Within HSE, a nanosheet of Ga₂BiSb₃Te₉ (remark: doubtful: the step to a band edge, which was taken from another method's bands, may not hold here) is found to have a computed smallest direct gap of 0.659 eV.
W₄S₅Se₃ (space group P1) was studied in GW (G0W0 from PBE), where its computed band gap equals 1.25 eV.
MoP (space group P-6m2) (-1% biaxial strain in the (0001) plane) was studied in GGA-PBE, where its average DOS within approximately ±0.2 eV of the Fermi level equals 0.379 states/eV per atom, its average vF equals 6.383 10⁵ m/s, its E_strain equals 3.449 meV atom⁻¹ and its average in-plane normal stress (+ tensile, − compressive) equals -3.864 GPa.
BaSrRu2O6 (space group Amm2) was studied in MACE-MPA-0 (machine-learned potential) (remark: without LO-TO splitting), where its ω_max(Γ) equals 526 cm-1.
Within GGA-PBE, GeIn2S2Te2 (space group I-4m2) is found to have an average DOS within approximately ±0.2 eV of the Fermi level of 0.321 states/eV per atom.
MgHfTi₂ (space group Pmm2) (at p = 8 GPa) was studied in GGA-PBEsol, where its volume equals 17.5 Å³ per atom.
Within PET-OMat-S+D3(BJ) (machine-learned potential), Na₃LiGe₄ (space group Pnma) is found to have a Voigt–Reuss–Hill shear modulus of 10.54 GPa, a Hill-averaged Young's modulus of 27.67 GPa, a νH of 0.313, a vL (polycrystal) of 3.378 km s⁻¹, a transverse sound velocity vt of the polycrystalline aggregate of 1.763 km s⁻¹ and a ΘD (elastic) of 208.2 K.
Within rigid-ion Morse (force field), BaSr₂Ti₃O₉ (space group Cmmm) is found to have a volume of 12.3 Å³ per atom.
W₃VSe₈ (space group P3m1) was studied in GGA-PBE, where its average DOS within approximately ±0.4 eV of the Fermi level equals 0.163 states/eV per atom, its DOS spin polarization near EF equals -23.24 % and its maximum spin magnetic moment on a single atom equals 1.036 μB.
CuFeV₄O₁₂ (space group C2) was studied in r²SCAN, where its magnetization M equals 0.28 μB per atom.
WGeSi (space group Amm2) ([010] axis strained uniaxially by +2%) was studied in r²SCAN, where its maximum first-shell bond length around germanium equals 2.736 Å and its average transverse strain equals -0.273 %.
Within GGA-PBE, SrMnSn₂ (space group I4/mmm) (remark: not the ground state) is found to have an average DOS within approximately ±0.2 eV of the Fermi level of 0.824 states/eV per atom, a DOS spin polarization near EF of -16.06 % and a maximum spin magnetic moment on a single atom of 3.452 μB.